Calculated properties

We ran HSE06 on wurtzite GaN with Mg on 4.17% of the cation sites and Sn on 4.17% of the cation sites (stress-free, one quasi-random Ga44Mg2Sn2N48 cell) (remark: not checked against measurements) and found that its lattice constant a is 3.204 Å and its c lattice parameter is 5.201 Å.
When atomic N on the Si-terminated C54-TiSi2(111) surface (axes a < b < c, 1.5 N atoms/nm², most stable site) is calculated with rev-vdW-DF2 (remark: the clean surface is partly reconstructed), the maximum displacement of the host atoms is 0.53 Å and the E_strain(host) is 0.40 eV.
When a free-standing (111) film of 5 cation layers cut from non-polar orthorhombic (Pbcn) ZrO2 (indexed on a 5.0 × 5.6 × 5.2 Å cell, with 4 H2O taken up on each face per 48 Å² cell) is calculated with LDA on r2SCAN+rVV10 geometries (remark: the same calculation in r2SCAN+rVV10 missed its lab check; the Pbcn crystal isn't quite a minimum), the surface formation energy (mean of both faces, relative to the crystal and free H2O at 0 K) is -0.65 J m-2 and the mean H₂O uptake energy per molecule, relative to the adsorbate-free film (negative if downhill) is -1.579 eV.
When a C atom (bonded to 2 H, N and C) of intact adsorbed HNEtMe on bare Si(100), with buckled dimers (p(2×2)) (coverage 0.85 per nm²) is calculated with r2SCAN ΔSCF on r2SCAN+rVV10 geometries (remark: not checked against measurements), the core-level C 1s binding-energy shift (relative to C bonded to 2 H, N and C in gaseous HNEtMe) is 0.17 eV, the initial-state part of the C 1s shift (relative to C bonded to 2 H, N and C in gaseous HNEtMe) is 2.16 eV and the final-state (screening) part of the C 1s shift (relative to C bonded to 2 H, N and C in gaseous HNEtMe) is -1.99 eV.